DFT results

Compound; Space group; Functional; Remark; Result
triclinic La8Sc7VO24; P-1; hybrid DFT (HSE06); the magnetic order is undecided; "largest atomic magnetic moment 1.54 Bohr magnetons; magnetization 0.04 T"
orthorhombic La3CuSn2; Pnma; r2SCAN+rVV10; -; "largest atomic magnetic moment 0.23 Bohr magnetons; magnetization 0.12 T; Fermi-level spin polarization magnitude 67 %; E(lowest non-FM order) − E(FM) 10 meV per magnetic atom"
NiAsS; P213; DFT (r2SCAN); the magnetic order is undecided; "largest atomic magnetic moment 0.17 Bohr magnetons; magnetization 0.05 T; Fermi-level spin polarization magnitude 39 %; E(lowest non-FM order) − E(FM) 1 meV per magnetic atom"
trigonal MnFe5Ge3; P-31m; DFT (r2SCAN); the magnetic order is undecided; "largest atomic magnetic moment 3.43 Bohr magnetons; magnetization 1.16 T; Fermi-level spin polarization magnitude 43 %; E(lowest non-FM order) − E(FM) -18 meV per magnetic atom"
hexagonal Cr12P7; P-6; r2SCAN+rVV10; the magnetic order is undecided; "largest atomic magnetic moment 2.87 Bohr magnetons; magnetization 0.09 T; Fermi-level spin polarization magnitude 6 %"
tetragonal Ba3Mo2O7; I4/mmm; hybrid DFT (HSE06); -; "largest atomic magnetic moment 0.95 Bohr magnetons; magnetization 0.00 T"
UNiAs2; P4/nmm; DFT (r2SCAN); -; "largest atomic magnetic moment 2.18 Bohr magnetons; magnetization 0.00 T; Fermi-level spin polarization magnitude 0.00 %; E(lowest non-FM order) − E(FM) -12 meV per magnetic atom"
Li4Fe3GaO8; P-4m2; r2SCAN+U+rVV10; -; "largest atomic magnetic moment 3.95 Bohr magnetons; magnetization 0.00 T; E(lowest non-FM order) − E(FM) -185 meV per magnetic atom"
rhombohedral SrRu2O8; R-3; DFT (r2SCAN); -; "largest atomic magnetic moment 0.40 Bohr magnetons; magnetization 0.13 T; Fermi-level spin polarization magnitude 100 %; E(lowest non-FM order) − E(FM) 10 meV per magnetic atom"
cubic gadolinium monotelluride (GdTe); Fm-3m; DFT (r2SCAN); -; "largest atomic magnetic moment 7.15 Bohr magnetons; magnetization 0.00 T; Fermi-level spin polarization magnitude 0.00 %; E(lowest non-FM order) − E(FM) -55.1 meV per magnetic atom"
Ca2FeIr5B2; P4/mbm; DFT (r2SCAN); -; "largest atomic magnetic moment 3.38 Bohr magnetons; magnetization 0.32 T; Fermi-level spin polarization magnitude 16 %; E(lowest non-FM order) − E(FM) 10 meV per magnetic atom"
monoclinic Tc3CoRu9; Pm; DFT (r2SCAN); the magnetic order is undecided; "largest atomic magnetic moment 1.82 Bohr magnetons; magnetization 0.13 T; Fermi-level spin polarization magnitude 1 %; E(lowest non-FM order) − E(FM) 4 meV per magnetic atom"